Computed values

* Mg2ZnSe2S (No. 36): DFT (r2SCAN) density 3.537 g/cm³, mean distance to the nearest neighbour 2.419 Å, lattice constant a 12.32 Å, lattice constant b 7.053 Å, lattice constant c 6.571 Å, mean distance from the Zn site to its 4 nearest neighbours 2.406 Å
* CuAl4 (Ccce): DFT (PBEsol) density 3.445 g/cm³, mean distance to the nearest neighbour 2.442 Å, lattice constant a 5.522 Å, lattice constant b 10.86 Å, lattice constant c 5.516 Å, mean distance from the Cu site to its 8 nearest neighbours 2.464 Å
* Ga2AlAs3 (No. 156): PBE+D3 calculated band gap 0.65 eV
* GeSi5 (P3m1), at 1 GPa: GFN1-xTB (tight binding) volume 22.1 Å³ per atom